Simulation summary

Within DFT (PBEsol), rhombohedral Cd3ZnSTe3 (space group R3m) is found to have a heat of formation of -0.42 eV per atom.

hexagonal Be5Sc (space group P6/mmm) was studied in DFT (PBEsol), where its elastic stiffness constant C33 equals 276.1 GPa, its elastic stiffness constant C44 equals 134.9 GPa, its Poisson's ratio (Hill) equals 0.139, its longitudinal wave velocity of the polycrystalline aggregate equals 10.19 km s⁻¹, its transverse sound velocity v_t of the polycrystalline aggregate equals 6.597 km s⁻¹ and its Debye temperature derived from elastic moduli equals 992.0 K.